Simulation summary

crystal  symmetry  system  theory  remark  result
TiIrPt₂  P4/mmm, #123  Au-for-Pt substitution, site fraction 1/16  HSE  -  ΔE_sub 1.3 eV
BaSr₂MgSi₂O₈  P-3m1, #164  Cl-for-O substitution (6-fold site), site fraction 1/24  PBEsol+D3(BJ)  -  net magnetic moment of the simulation cell (spin only) 1 Bohr magnetons; maximum local spin moment 0.450 Bohr magnetons
Hf₂TaNbN₂  P4mm, #99  -  r²SCAN  -  density of states within about 0.4 eV of the Fermi energy 0.446 states/eV per atom; mixing enthalpy with respect to P4/nmm HfNbN and P4/nmm HfTaN -0.229 meV atom⁻¹
CsBC₂F₈(010) slab  P2₁/m, #11  7.5 Å thick film  r²SCAN  -  surface formation energy 0.1 J m⁻²
Cd2Zn4S3Se3  Pm  Au substituting for Zn (site 1 of 4), 1 in 8  DFT-LDA  doubtful: it includes the strain energy of another functional's geometry  ΔE_sub 2.4 eV
Ta₂CN  P-6m2, #187  Ti-for-Ta substitution (site 1 of 4), x_Ti = 4.17%  GGA-PBEsol  -  density of states within about 0.4 eV of the Fermi energy 0.527 states/eV per atom
NbO-type MoN  -  O-for-N substitution, site fraction 1/12  PBEsol+DMFT  -  long-time d-shell moment in the paramagnet (maximum over sites) 0.107 Bohr magnetons; maximum instantaneous local moment of a d shell 1.704 Bohr magnetons
Sr₂Zn₄AlGe₃  P-4m2, #115  -  DFT-LDA  -  density of states within about 0.4 eV of the Fermi energy 0.241 states/eV per atom
CaIrP(001) slab  P2₁3, #198  12.3 Å thick film  HSE12s  doubtful: it includes the strain energy of another functional's geometry  surface formation energy 1.5 J m⁻²
ordered MgSe₀.₅Te₀.₅(11-20) slab  R3m, #160  6.6 Å thick film  HSE12  doubtful: it includes the strain energy of another functional's geometry  surface formation energy 0.4 J m⁻²
YRh₃P  I4mm, #107  Co-for-Rh substitution (12-fold site), site fraction 1/15  GGA-PBEsol  -  density of states within about 0.4 eV of the Fermi energy 0.671 states/eV per atom
RbLiBr2  Immm  (100) surface, 10.7 Å film  PBEsol+D3(BJ)  doubtful: it includes the strain energy of another functional's geometry  surface formation energy 0.4 J m⁻²
Rh₃Se₈  R-3, #148  Ga-for-Rh substitution, site fraction 1/9  HSE  -  density of states within about 0.4 eV of the Fermi energy 0.277 states/eV per atom
YMn₂Al₂C  P4/mmm, #123  neutral Mn on the Al site, supercell size: 24 atoms  GGA-PBEsol  -  density of states within about 0.4 eV of the Fermi energy 0.638 states/eV per atom; spin polarization near EF -3.00 %; net magnetic moment of the simulation cell (spin only) 8.785 Bohr magnetons; maximum local spin moment 2.021 Bohr magnetons
Be3ZnTe2S2  Cmm2  -  HSE  -  E_f -0.7 eV atom⁻¹
MgY₂Se₃(110) slab  I4/mmm, #139  11.2 Å thick film  DFT-LDA  doubtful: it includes the strain energy of another functional's geometry  surface formation energy 0.7 J m⁻²
Rh2CuSi  P4/mmm  Ga substituting for Si, 1 in 8  r²SCAN  -  ΔE_sub 0.6 eV
Mg3AuZn8  Cm  neutral Mg vacancy (next to 3 Au, 1 Mg and 12 Zn), 36-atom cell  HSE03  -  density of states within about 0.4 eV of the Fermi energy 0.224 states/eV per atom
Ga5AlN6  Pmm2  Hg substituting for Ga (site 1 of 3), 1 in 20  HSE  doubtful  net magnetic moment of the simulation cell (spin only) 0.500 Bohr magnetons; maximum local spin moment 0.160 Bohr magnetons
Ba2MgAsSb  -  (100) film, about 10 Å thick (on the ordered crystal's own axes), with Sr for the outermost Ba  vdW-DF3-opt2  -  theoretical Eg^dir 0.656 eV
Au₂AgTe₄  C2/c, #15  neutral interstitial Au, supercell size: 28 atoms  GGA-PBEsol  -  density of states within about 0.4 eV of the Fermi energy 0.397 states/eV per atom
AuSnSb  F-43m, #216  Ge-for-Sb substitution, site fraction 1/8  AM05  doubtful: it includes the strain energy of another functional's geometry  ΔE_sub 0.2 eV
MgAg₈Sn₂  P-1, #2  -  GGA-PBEsol  -  density of states within about 0.4 eV of the Fermi energy 0.283 states/eV per atom
CdHg2Se2Te  Cm  Br substituting for Te, 1 in 6  r²SCAN  -  lattice parameter a 7.767 Å; cell length b 13.43 Å; c-axis lattice parameter 7.274 Å; mean dopant-site bond length (CN = 4) 3.071 Å; per-atom volume change ΔV/V0 0.967 %
ZrTi7N8  Cmmm  O substituting for N (site 1 of 3), 1 in 16  r²SCAN  -  ΔE_sub -1.7 eV
SnZrNb2S8  P3m1  Cu substituting for Sn, 1 in 4  r2SCAN+D3(BJ)  -  density of states within about 0.4 eV of the Fermi energy 0.405 states/eV per atom
RaCuB₂O₅  C2, #5  Fe-for-Cu substitution, site fraction 1/6  PBE0  -  theoretical energy gap between occupied and unoccupied states 2.719 eV; net magnetic moment of the simulation cell (spin only) 9 Bohr magnetons; maximum local spin moment 3.483 Bohr magnetons
KLuW₂O₈  C2/c, #15  neutral O vacancy (site 2 of 4), pure-element reservoirs, 24-atom supercell  SOGGA  doubtful: it includes the strain energy of another functional's geometry  defect formation enthalpy ΔHf 5.9 eV
Rh₄Co  C2/m, #12  -  GGA-PBEsol  -  density of states within about 0.2 eV of the Fermi energy 1.345 states/eV per atom; spin polarization near EF -2.73 %; maximum local spin moment 1.583 Bohr magnetons
CsMo₃S₃(0001) slab  P6₃/m, #176  8.8 Å thick film  HSE  -  CBM depth below vacuum 3.9 eV
BaMgGe  Pnma, #62  -  GGA-PBEsol  -  G_Hill 23.91 GPa; isotropic Young's modulus in the Voigt–Reuss–Hill (VRH) scheme 58.96 GPa; max. Γ phonon freq. (computed cell) 235.1 cm^-1; νH 0.233; polycrystalline longitudinal sound velocity 3.820 km/s; isotropic aggregate VS 2.254 km/s
Hf₂B₃C  Imm2, #44  -  MACE-MPA-0 (machine-learned potential)  -  E_f -0.7 eV atom⁻¹